{"formula": "Si(111) whose top-layer Si atoms each carry one H", "case": "etch step (*Si)SiF3 + HF(g) + NH3(g) → *SiH + NH3(g) + SiF4(g) (HF breaking the last Si-Si back bond, with NH3 as the proton's relay; once the site has reacted with 2 HF), surface unit cell of 1.15 nm²", "xc": "rev-vdW-DF2//r²SCAN+rVV10", "remark": "r2SCAN+rVV10 missed its lab check on barriers", "E_a from the adsorbed state [eV]": 0.46, "TS energy relative to separated reactants [eV]": -0.45, "reverse barrier from the adsorbed products [eV]": 1.49, "overall energy barrier, desorption included (largest energy rise from any state to any later state) [eV]": 0.46}
{"formula": "a-SiO₂ surface, OH coverage 4.1 nm⁻²", "case": "etch step (*O)3SiF + HF(g) → (*O)2SiF2 + *OH (HF breaking the Si-O back bond), initial bond lengths at one Si site: Si–F 1.58 Å, Si–O 1.60, 1.61, 1.63 Å, cell area 1.45 nm²", "xc": "r²SCAN+rVV10", "remark": "this method missed its lab check on barriers; one patch of a glass that a learned potential made; one site of one small amorphous model; the reference surface relaxed to a lower form; the surface is metastable, as it has a lower form", "E_a from the adsorbed state [eV]": 1.24, "TS energy relative to separated reactants [eV]": 0.75, "backward reaction barrier [eV]": 2.13}